Calculated properties

crystal, symmetry, system, expt., functional, remark, me* [mₑ]
orthorhombic zinc silicon nitride, -, uniaxial strain ε = +1.5% along [100], -, DFT (PBE), -, 0.36
Na3ScF2I4, I4/mmm, -, -, DFT (PBE), doubtful, 3.05
GaScO3, R-3c, -, -, r2SCAN meta-GGA, -, 0.42
ordered AlP0.75As0.25, P-4m2, -, -, DFT (PBEsol), -, 0.31
ordered Sn0.25Si0.75O2, C2, (001) plane strained biaxially by -3.6%, -, revPBE+D3(BJ), -, 0.77
Tl3AsSe3 (thallium arsenic selenide), R3m, -, -, DFT (PBE), -, 0.33
wurtzite AlN, P63mc, -, -, r2SCAN+D3(BJ), -, 0.31
PbTiN2, P4/nmm, -, -, r2SCAN meta-GGA, doubtful, 0.34
Na2AlInSi4O12, C2, "+2.4% biaxial strain in the (001) plane, other dimensions held", -, DFT (PBE), -, 0.45
rhombohedral BaTiO3, R3m, +3% uniaxial strain along [0001], "unstrained BaTiO3 (phase not stated): electron mass = 10 m_e (smallest effective mass, slightly oxygen-deficient)", revPBE, -, 1.26
ordered PbW0.5Mo0.5O4, I-4, (100) plane strained biaxially by -1.5%, -, DFT (PBE), doubtful, 1.17
ordered MgS0.8Se0.2, R3m, -, -, DFT (PBE), -, 0.24
alpha-cristobalite SiO2, P43212, at 7.5 GPa, "SiO2 (amorphous): electron mass = 0.5 m_e (film, tunnelling effective mass, thermally grown thin oxide, Fowler-Nordheim tunnelling)", DFT-LDA, -, 0.47
ZrMoO5, I4mm, under 4 GPa pressure, -, DFT-LDA, doubtful, 0.39
GeSi4C5, I-4, -1% uniaxial strain along [110], -, DFT (PBE), -, 0.31
ordered Hf0.25Ti0.75O2, P2/m, (100) plane strained biaxially by -0.5%, -, DFT-LDA, doubtful, 0.92